Si<sub>0.5</sub>Ge<sub>0.5</sub>(100)-2×1 with one Cl saturating the dangling bond of each dimer atom, etch step H(g) → H (on the site's neighbour Si), with the surface's Ge-Si parted (the first reaction of H• near the Ge-Si back bond of (*Si)2(*SiCl)GeCl), near the site: one Si that starts bonded to Si at 2.34, Ge at 2.39, Ge at 2.40 and Ge at 2.40 Å, 1.22 nm² cell by r2SCAN+rVV10 (remark: one random arrangement of the alloy; the saddle may be that of another motion) => ZPE(TS) − ZPE(adsorbed reactant) 0.01 eV, ZPE(TS) − ZPE(separated reactants) 0.04 eV
Eu-doped polar orthorhombic ZrO<sub>2</sub> (Pca2₁) with Eu on 6.25% of cation sites and charge-compensating vacancies on 1.56% of O sites, stress-free, one quasi-random Zr30Eu2O63 cell, uniform polarization reversal with the polar and spacer layers swapping roles by LDA (remark: not checked against measurements) => ferroelectric switching energy barrier 16.4 meV per formula unit, energy offset of the reversed-polarization state from the starting state, without dopant migration 8.4 meV per formula unit, P<sub>sp</sub> (half the switching charge along c) 49.2 μC/cm²
beta-silicon nitride in P6<sub>3</sub>/m, Rh<sub>i</sub>, charge -3, atom: N with 4 Si at 1.79 to 1.93 Å, 2.8 Å from the defect by PBEsol ΔSCF on r2SCAN geometries (remark: such values missed their lab check; metastable, as the same atoms form a lower defect) => nitrogen 1s core-electron binding energy minus its value at the same site in the defect-free lattice -2.94 eV, N 1s core-level binding energy shift relative to the average over N sites in the perfect crystal -2.84 eV
beryllium-doped tetragonal ZrO<sub>2</sub> (space group P42/nmc) with Be on 3.12% of its cation sites and compensating vacancies on 1.56% of its O sites, clamped to the polar phase's (001) plane at -2% biaxial strain, in its own lowest orientation, one quasi-random Zr31BeO63 cell by r2SCAN+rVV10 (remark: this method missed its lab check) => relative energy (polar Pca2_1 film = 0) -21.9 meV per formula unit
carbon (C) in Fd-3m, Mg<sub>C</sub>-S<sub>C</sub> pair, charge +1, spin 1/2, about C3v symmetry, nucleus: C with 4 C at 1.50 to 1.55 Å, 2.4 Å from the atom with the most spin, mean of 3 alike by HSE06 => principal ¹³C hyperfine coupling constant of smallest magnitude 4.14 MHz, intermediate-magnitude principal value of the ¹³C hyperfine tensor 4.14 MHz, largest-magnitude principal component of the carbon-13 HFC tensor 8.89 MHz, core contribution to A<sub>iso</sub>(¹³C) -1.15 MHz
near-interface V_Ga at Al<sub>2</sub>SiO<sub>5</sub>/GaN(0001), 0.8 Å into the GaN from interface 1, the Ga face, (0001), of GaN against Al2SiO5, at a site bonded to 3 N + 1 O by r2SCAN (remark: one site in one model; a broken-symmetry spin state; the same calculation in HSE06 missed its lab check) => effective correlation energy U for defect charge q = 0 0.21 eV, effective correlation energy U for defect charge q = -1 0.68 eV
hydrogen diffusion along the CSL heterointerface of Cu(111) and β-phase Si<sub>3</sub>N<sub>4</sub>(0001), matched at 9:1 surface cells, rotated by 0°, Si3N4 strained by -0.3% and -0.3% by r2SCAN (remark: this method missed its lab check; an idealized interface) => interstitial H migration energy along [-101] 0.66 eV, interstitial H migration energy along [1-21] 0.66 eV
the first intermediate in the aqueous cleavage of the Si-Ge bond of SiH3-GeH3 (a cluster model of SiGe) by OH⁻ with N(CH3)4⁺, 3 further explicit waters, etchant at 1 mol/L, its parts already together, associative path; at this point: adduct by ωB97M-V/SMD//B3LYP-D4 => Si-Ge Wiberg bond order (bond to the leaving group) 0.55, IAO charge on the central Si atom 0.80 e, charge of the departing Ge atom in the intrinsic atomic orbital basis -0.16 e, Wiberg bond index (WBI) for the new Si-O bond 0.50
zinc oxide (ZnO), Al<sub>Zn</sub>, charge +1, C3v symmetry, local vibrational mode: the 5th highest of 5, in a phonon gap by r2SCAN => angle between the c axis and the displacement of the defect Al atom 11 °
surface step SiBr<sub>2</sub>CH<sub>3</sub>* → CH<sub>3</sub>* + SiBr<sub>2</sub>* on molybdenum/silicon-terminated tetragonal MoSi<sub>2</sub>(110) by RPBE//rev-vdW-DF2 => forward activation barrier from the adsorbed reactant 1.52 eV
amorphous Ga-Zn-O with Ga:Zn = 2:1, O atom (neighbours Ga at 1.84 Å (which has 4 O), Ga at 1.85 Å (3 O), Zn at 2.04 Å (4 O); 4.84 Å from the defect) at an O vacancy holding one H (charge 0; as H on metal; the missing O was bonded to 2 Ga and 1 Zn; nearest metals Ga at 1.6 Å, Zn at 1.8 Å, Ga at 3.0 Å, Zn at 3.3 Å and Ga at 3.4 Å) by LAK on r2SCAN geometries (remark: not checked against measurements; a learned potential made the glass; this form is never the stable one in HSE06) => isotropic ¹⁷O hyperfine constant a<sub>iso</sub> -48.4 MHz, ¹⁷O hyperfine coupling A<sub>xx</sub> (smallest-magnitude principal value) -33.8 MHz, ¹⁷O hyperfine coupling A<sub>yy</sub> (intermediate-magnitude principal value) -33.9 MHz, ¹⁷O hyperfine tensor eigenvalue of greatest magnitude -77.5 MHz
fluorinated monoclinic HfO2(001), with 7.6 bridging F per nm², surface Hf atom (bonded to 4 O and 2 F, and to O of the adsorbate; 1.0 Å below the adsorbate-free surface's top heavy atom; one of 2 alike) beside reacted Si(OEt)4 (split into C6H15O3Si (on Hf and O) and C2H5O (on Hf)), coverage 0.95 per nm² by r2SCAN+rVV10 (remark: one of several forms of this termination; the surface is metastable, as it has a lower form; other products may be lower) => length of the shortest hafnium–oxygen bond 1.93 Å, largest bond length d(Hf–O) 2.29 Å, length of the shortest hafnium–fluorine bond 2.11 Å, largest bond length d(Hf–F) 2.18 Å, bond length between surface Hf and adsorbate O 2.33 Å